{"compound": "the gas-phase dissociative electron attachment e⁻ + tBuF → CH3CF(CH2)CH3 + H⁻", "system": "parent molecule: tert-butyl fluoride", "method": "ωB97M-V//ωB97X-D3(BJ)", "remark": "not checked against measurements", "E_th (thermochemical, 0 K) [eV]": 3.62}
{"compound": "gas-phase dissociation SiMe(OH)2⁻ → Si(OH)2 + CH3⁻", "method": "ωB97M-V//ωB97X-D3(BJ)", "remark": "not checked against measurements", "dissociation energy at 0 K [eV]": 2.67}
{"compound": "monoclinic HfO2", "space_group": "P21/c", "system": "C on O's site next to Mg on Hf's site, charge +1, at a 3-fold site of O, C1 symmetry, local vibrational mode: the only one", "method": "PBEsol at r2SCAN's lattice", "remark": "its lab check passed, but had no case like this", "ω_harm [cm⁻¹]": 1000}
{"compound": "first transition structure in the reaction where HCl cleaves the Si–N bond of Si(NH2)3–NHSiH3 (a molecular model of silicon nitride) in water", "system": "3 further explicit waters, etchant at 1 mol/L, its parts already together, associative path; at this point: Si-Cl forms", "method": "ωB97M-V/SMD//B3LYP-D4", "Wiberg bond index (WBI) for the Si-N bond to the departing group": 0.51, "partial charge on the central Si from IAO population analysis [e]": 1.68, "intrinsic atomic orbital (IAO) charge of the departing nitrogen [e]": -0.94, "forming-bond Si–Cl Wiberg index": 0.27}
{"compound": "B-Ta2O5", "space_group": "C2/c, No. 15", "system": "Gd substituting for Ta (Gd_Ta)", "method": "DD-RSH-CAM", "remark": "4f levels left out", "(-1/0) CTL above the VBM [eV]": 1.66, "(-1/0) CTL below the CBM [eV]": 3.99, "(-2/-1) CTL above the VBM [eV]": 2.07, "(-2/-1) CTL below the CBM [eV]": 3.58}
{"compound": "β-ZrF4 (100) facet", "system": "reaction Zr* + 4 F* + C2H6(g) → Zr vacancy + ZrF3(C2H5)(g) + HF(g) at a top Zr atom (originally bonded to 6 F), 1.54 nm² slab cell", "method": "ωB97M-V//r2SCAN+rVV10", "remark": "r2SCAN+rVV10 missed its lab check on which materials etch", "ΔE_rxn per atom removed (overall reaction) [eV]": 5.90}
{"compound": "Ge replacing Zn, plus added H, near the interface of an amorphous HfO2 layer on amorphous InGaZn4O7", "system": "distance from interface 1 into the amorphous InGaZn4O7: 2.3 Å", "method": "DFT-r2SCAN", "remark": "one site in one model; not checked against measurements", "passivation reaction energy referenced to H2 molecules, with the Fermi level at mid-gap of amorphous InGaZn4O7 (negative = exothermic) [eV]": -1.64}
{"compound": "rearranged form of fluorinated β-Ga2O3(010), with terminal F and bridging F, after replacing 0.7 O per nm² by 2 F each", "system": "reaction O(surface) + F2(g) → 2 F(surface) + 1/2 O2(g), 1.37 nm² cell", "method": "rev-vdW-DF2//r2SCAN+rVV10", "remark": "not checked against measurements", "mean differential reaction energy over the range from zero to this coverage [eV]": -3.53}
{"compound": "ZrCp2Me2 adsorbed on bare Cu(111)", "system": "associative (non-dissociative) adsorption at 1.14 nm⁻²", "method": "r2SCAN+rVV10", "shortest interfacial H-Cu bond, adsorbate H to substrate Cu [Å]": 1.97, "largest Zr-C bond length change upon adsorption [Å]": 0.040, "largest C-H bond length change upon adsorption [Å]": 0.022}
{"compound": "alpha-quartz SiO2", "space_group": "P3221", "system": "Cr on Si's site, net spin 2 μB at charge 0 and 3 μB at charge -1", "method": "DFT-HSE06", "remark": "such barriers missed their lab check, and real ones can be far lower", "electron capture barrier from Marcus theory (initial charge state 0) [eV]": 0.36, "classical h⁺ capture barrier (CCD curve crossing, q_initial = -1) [eV]": 2.03, "E_b (Marcus), hole capture, q = -1 [eV]": 1.49}
{"compound": "clean Ru(0001)", "system": "reaction Ru(EtCp)2 → C14H17Ru* + H* (by C-H scission; Ru(EtCp)2 = bis(ethylcyclopentadienyl)ruthenium) at a full inhibitor layer of isopropanol (bound by iPrOH → C3H7O* + ½ H2; 3.8 per nm²), less one molecule per cell,, supercell area 1.57 nm², p_gas = 10 Pa", "method": "transition-state theory on optB88-vdW//r2SCAN+rVV10", "remark": "not checked against measurements; a lower path may exist; assumes that the H is carried off; the inhibitors move aside, over an unknown barrier; the top may be a constrained point on the way into the layer; with estimated vibrations", "log10 of the site-normalized net reaction rate in s⁻¹ at 150 °C, with competing channels neglected": -8.0, "log10 of the site-normalized net reaction rate in s⁻¹ at 250 °C, with competing channels neglected": -6.8, "log10 of the site-normalized net reaction rate in s⁻¹ at 350 °C, with competing channels neglected": -5.9}
{"compound": "H-decorated Si_In defect in the near-interface region of a-Al2O3 on bixbyite In2O3(001)", "system": "3.7 Å away from interface 1, within the bixbyite In2O3", "method": "HISS", "remark": "one site in one model; not checked against measurements", "energy gained by binding a free H atom with the Fermi level at the top of the valence band of bixbyite In2O3 [eV]": 5.94, "energy cost of removing the bound H as a free atom with E_F at mid-gap of bixbyite-phase In2O3 [eV]": 4.17, "H binding energy relative to the gas-phase atom (positive when bound, electron chemical potential at the CBM of bixbyite In2O3) [eV]": 2.40}
{"compound": "Ir", "space_group": "Fm-3m, No. 225", "system": "randomly distributed substitutional Cu on Ir sites, 2.9 defects per 100 lattice sites", "method": "DFT-PBEsol", "RMS atomic displacement from lattice sites [Å]": 0.01, "largest principal strain against the perfect crystal at equal volume (in any cell, uncertain by up to 2 points) [%]": 0.1}
{"compound": "Si", "system": "C–Zn defect pair (C_Si–Zn_Si), charge 0, spin 1, about C3v symmetry, nucleus: C with 3 Si at 1.95 Å and 1 Zn at 2.08 Å, part of the defect, 4.04 Å from the atom with the most spin", "method": "PBEsol on HSE06 geometries", "carbon-13 contact hyperfine coupling [MHz]": -1.61, "anisotropic ¹³C HFC A_aniso (A∥ = A_iso + 2A_aniso) [MHz]": -0.66, "spin density integrated over the atom's Voronoi cell [electrons]": 0.019}
{"compound": "the reaction Ti(N(CH3)2)2Cl2* + Al(CH3)2* → Ti(N(CH3)2)2Cl* + Al(CH3)2Cl* on Al-terminated γ-TiAl(110)", "method": "harmonic transition-state theory on r2SCAN+rVV10//rev-vdW-DF2", "remark": "the same calculation in rev-vdW-DF2 missed its lab check on barriers; the slab's lower magnetic state isn't used", "log10 of the forward rate coefficient in s⁻¹ per surface site at 200 °C, for unit coverages of the reactants": 6.6, "log10 of the forward rate coefficient in s⁻¹ per surface site at 300 °C, for unit coverages of the reactants": 7.5, "log10 of the forward rate coefficient in s⁻¹ per surface site at 400 °C, for unit coverages of the reactants": 8.1, "log10 of the reverse rate coefficient in s⁻¹ per surface site at 300 °C, for unit coverages of the reacting species": 4.9}
{"compound": "clean Si(001)-(2×1)", "system": "neutral As atom on Si's site, in-plane supercell area 2.36 nm²", "method": "RPBE//r2SCAN+rVV10", "remark": "r2SCAN+rVV10 missed its lab check", "segregation energy to the first (top) atomic layer from the 9th (negative = energetically favored) [eV]": -1.22, "energy of the atom in the second layer relative to the ninth layer [eV]": -0.33, "E_seg(9→3), inter-row site, negative = favourable [eV]": -0.11, "E_seg(9→3), site below a dimer row, negative = favourable [eV]": -0.28, "ΔE_seg (L9 → L4, trough site between dimer rows), <0 favourable [eV]": -0.14, "energy change on moving the atom from the ninth to the fourth layer, beneath a dimer row [eV]": -0.36}